Simulation summary

formula  case  method  remark  result
the aqueous cleavage of the Si-B bond of SiH2(OH)-BH3⁻ (a cluster model of boron-doped silicon) by HF with H3O⁺  3 further explicit waters, etchant at 1 mol/L, its parts already together, direct path with no adduct  ωB97M-V/C-PCM//B3LYP-D4  this method missed its lab check  ΔG of the reactant complex vs. separated reactants (25 °C) -10.2 kJ/mol; G_rel of the first TS (H transfer) at 25 °C, referenced to the free reactants 51.2 kJ/mol; G(intermediate) − G(separated reactants) with the bond still intact at 25 °C -25.8 kJ/mol; Gibbs energy of the second transition state relative to the separated reactants (Si-F forms, Si-B breaks and 2 H transfers, 25 °C) -23.1 kJ/mol; product-complex free energy at 25 °C, referenced to the free reactants -111.7 kJ/mol
Zr2Al2O7 with an amorphous structure  reaction Zr-O + H2 → Zr-H + H-O of one molecule with one Zr-O bond, one bond selected for low product energy, r = 2 Å, CN(attacked Zr) = 6 O, CN(leaving O) = 3 Zr, angles to the bond at the leaving atom 103° and 126°  PBE0-D3(BJ) on r²SCAN+rVV10 geometries  barely checked against measurements; a learned potential made the glass; other bonds change too; probably about 0.2 eV too low, to judge by coupled cluster on molecules; the search is unsure in glasses with a metal; the attacked bond doesn't fully break  saddle-point energy (isolated molecule + pristine glass taken as zero) 1.16 eV
HfO2 in the antipolar Pbca structure, dual-substituted on the cation sublattice with 6.25% Mg and 6.25% W  fully relaxed Hf28Mg2W2O64 supercell, one special quasi-random structure  DFT-PBEsol  not checked against measurements  shortest cell edge in the pseudocubic setting 4.973 angstrom; intermediate pseudo-cubic cell parameter 5.036 angstrom; long-axis lattice parameter of the pseudocubic cell 5.199 angstrom
SiO2 on 4H-SiC(0001) and (000-1)  C atom (bonded to 3 Si at 1.78 to 1.79 Å; 1.9 Å from the defect's centre; 6.4 Å into the 4H-SiC from the interface at the Si face (0001) of 4H-SiC) at a Si vacancy (charge -2; 5.8 Å into the 4H-SiC from the interface at the Si face (0001) of 4H-SiC) in a stack  r²SCAN ΔSCF on HSE06 geometries  atoms' shifts narrowly missed their lab check; one small model of the interface  C 1s binding energy shift with respect to the average in the interior of defect-free 4H-SiC -2.65 eV
clean GaN(10-10) surface  ordered monolayer of the phosphonic acid C12H27O3P (R-PO(OH)2 → RPO3H* + H*, R = dodecyl, H* on a surface anion)  r²SCAN+rVV10 on rev-vdW-DF2 geometries  not checked against measurements; a small difference, which magnifies errors; at one density or more, protons moved, so the layer isn't quite the equation's product  reaction energy ΔEr per molecule inserted into the monolayer (from 2.43 to 3.04 molecules/nm², negative if downhill) -6.8 eV; reaction energy ΔEr per molecule inserted into the monolayer (from 3.04 to 4.06 molecules/nm², negative if downhill) -2.8 eV
uncovered (111) face of iridium  O atom (bonded to C and Ti, and to Ir of the surface; one of 3 alike) of intact adsorbed Ti(OMe)4, adsorbed at a surface density of 0.98 × 10¹⁴ per cm²  RPBE ΔSCF on r²SCAN+rVV10 geometries  its lab check passed, but had no case like this  O 1s binding energy (referenced to the Fermi level, calibrated to one measured line) 530.92 eV
one extra Ir atom in porous carbon-doped silicon oxide (SiCOH) with two methyl groups for each three Si  q = 0, cell-to-cell mean  DD-PBE0 on r²SCAN geometries  not checked against measurements; the glass is a bond-switching model; a saddle is unconfirmed  migration barrier over 10 Å from the lowest-energy site 2.13 eV
Ru(acac)3 adsorbed on Al-terminated RuAl(100) precovered with 11.2 H per nm²  1.61 nm² cell, acac: acetylacetonate  optB88-vdW//rev-vdW-DF2  the same calculation in rev-vdW-DF2 missed its lab check on clean surfaces  adsorption energy ΔE_ads (exothermic negative) -5.48 eV; E_ads − E_ads(clean surface), positive if weaker -1.63 eV
water-solvated [Y(C6H4O2)(OH)(H2O)5] complex  dodecahedral, singlet, ligand bound by 2 phenolic O; ligand, in any protonation state: catecholate  B3LYP-D4/C-PCM with 12 explicit outer waters  -  ⟨r(Y–O_phenolic)⟩ 2.345 angstrom; Y–O(H) bond length (avg.) 2.286 angstrom; mean Y–O(water) bond distance 2.487 angstrom; number of hydrogen bonds accepted from the solute by outer-shell water molecules 10; number of hydrogen bonds accepted from outer-sphere water molecules 8
Si–O scission (cluster: Si(CH3)2(OH)-OSi(OH)3, model for: low-k SiCOH, etchant: aq. F⁻)  associative pathway, 3 additional explicit waters, etchant concentration 1 mol/L  r²SCAN-D4/SMD//B3LYP-D4  this method missed its lab check; no saddle was found, so a constrained structure stands in for it; in ωB97M-V/SMD it lies below a neighboring minimum, so is no barrier from that side  G(TS1) − G(separated reactants) for Si–F formation at 25 °C 45.8 kJ/mol
baddeleyite (zirconium(IV) oxide)  Se on the O site, charge +1, spin 1/2, on the O site with 3 Zr at a mean 2.09 Å, about C1 symmetry, nucleus: O with 3 Zr at 2.09 to 2.20 Å, 2.58 Å from the atom with the most spin  r²SCAN on HSE06 geometries  this charge is never the stable one  CQ(¹⁷O) -1.15 MHz; Voronoi spin population of the atom 0.049 electrons
reaction Al(iPr-amd)* → Al* + iPr-amd* on Al/Cu-terminated η2-CuAl(001) (axes b < c < a)  iPr-amd: N,N'-diisopropylacetamidinate  harmonic transition-state theory on RPBE//rev-vdW-DF2  -  log10 of the forward rate constant in s⁻¹ at 200 °C 3.4; log10 of the forward rate constant in s⁻¹ at 300 °C 5.0; log10 of the forward rate constant in s⁻¹ at 400 °C 6.1; log₁₀(k_−1/s⁻¹), reverse step, per site with θ = 1 for each reacting adsorbate, T = 300 °C 1.5